Computed values

At the GGA-PBEsol level, the point defect Cr_{Ti} in ilmenite magnesium metatitanate (1 out of 8) shows a substitutional energy of 4.23 eV.
At the PBEsol+DMFT level, TiMnTe8 in P422 shows a long-time d-shell moment in the paramagnet (maximum over sites) of 2.483 μ_B and a maximum equal-time d-shell moment of 3.002 μ_B.
At the GGA-PBEsol level, the point defect Sb_{Al} in AlCoMn2 in F-43m, no. 216 (1 out of 8) (remark: doubtful) shows a substitutional energy of 1.34 eV.
At the HSEsol level, the point defect As_{In} in indium bismuthide (InBi) in P4/nmm, no. 129 (1 out of 16) shows an average DOS within approximately ±0.4 eV of the Fermi level of 0.301 states/eV per atom.
At the TM level, a (100) film of AgCaPdSi2 (film thickness ~10 Å) shows an average DOS within approximately ±0.2 eV of the Fermi level of 0.514 states/eV per atom.
At the HSE level, C2SbSc4Te(11-20) surface in P-6m2, no. 187 (8.6 Å thick) shows a calculated energy gap of 0.00 eV.
According to HSE, Al2Hf3Nb(11-20) surface in P-3m1, no. 164 (9.5 Å thick) (remark: doubtful: it includes the strain energy of another functional's geometry) has a surface energy σ of 2.00 J/m2.
At the DFT-LDA level, ordered Cs2Zn0.5Cd0.5SbH in Pm, no. 6 shows an enthalpy of formation of -0.38 eV atom⁻¹.
According to HSE, C substituting for P (site 1 of 4) in In2PAs in Cm (1 in 8) (remark: doubtful: it includes the strain energy of another functional's geometry) has a substitutional energy of 3.83 eV.
At the MS-B86bl level, Lu substituting for Sc (site 3 of 3) in Y2Sc3In2N7 in R3m (1 in 9) shows a calculated maximum bandgap in the neighbourhood of the Fermi energy of 0.924 eV and a calculated energy gap between occupied and unoccupied states of 0.924 eV.
According to r²SCAN, Ge2Zr3 in P4/mbm, no. 127 has a lattice parameter a of 7.215 Å and a cell length c of 3.745 Å.
According to r²SCAN+D3(BJ)-ATM, ordered Cd0.25Hg0.25Zn0.5Te(010) surface in Cm, no. 8 (11.1 Å thick) has a surface energy σ of 0.30 J/m2.
At the rMS-RPBEl level, the point defect Pb_{i} (q = 0) in CoIrO6Pb in P312, no. 149 (periodic cell with 27 atoms) shows an average DOS within approximately ±0.4 eV of the Fermi level of 0.434 states/eV per atom.
At the r²SCAN level, Ag2Al2SeS3 in C2 shows an enthalpy of formation of -0.87 eV atom⁻¹.
According to GGA-PBEsol, Sn substituting for Cr in KCrO2 in C2/m (1 in 8) has a calculated maximum bandgap in the neighbourhood of the Fermi energy of 0.849 eV and a calculated energy gap between occupied and unoccupied states of 0.260 eV.
According to r²SCAN, SrCaGeS4 in Fdd2 has an enthalpy of formation of -1.59 eV atom⁻¹.
At the MACE-MPA-0 (machine-learned potential) level, Al4CoRuSc3 in P-6, no. 174 shows an enthalpy of formation of -0.58 eV atom⁻¹.
At the HISS level, NiO4Te(110) surface in Imma, no. 74 (4.3 Å thick) (remark: not the ground state) shows a largest on-site spin moment of 1.743 μ_B.
At the GGA-PBEsol level, the (100) surface of LiAgMoO4 in I-4 (12.6 Å film) shows a VBM depth below vacuum of 6.86 eV.
At the r²SCAN+rVV10 level, Au6LuY in Pmm2, no. 25 shows an atomic volume of 19.1 Å³ per atom.
At the PBEsol+SOC level, CoFeSnTi(110) surface in F-43m, no. 216 (4.2 Å thick) (remark: doubtful) shows an average DOS within approximately ±0.2 eV of the Fermi level of 1.343 states/eV per atom, a largest on-site spin moment of 1.800 μ_B and a largest single-atom μ_orb (magnitude) of 0.088 μ_B.
At the PBE0 level, the point defect V_{Se} (q = 0) (5-fold site) in Hf2Se3 in P21/m, no. 11 (periodic cell with 30 atoms) (remark: doubtful) shows a calculated maximum bandgap in the neighbourhood of the Fermi energy of 0.875 eV and a calculated energy gap between occupied and unoccupied states of 0.875 eV.
At the r²SCAN+rVV10 level, the point defect V_{Ti} (q = 0) (site 1 of 2) in BiN2SnTi4 in P-6m2, no. 187 (vs. pure elements, 32 atoms/cell) (remark: doubtful) shows a formation energy of 1.83 eV.
According to HSE, Ga2InO6Sc in Imm2, no. 44 has an atomic volume of 11.3 Å³ per atom.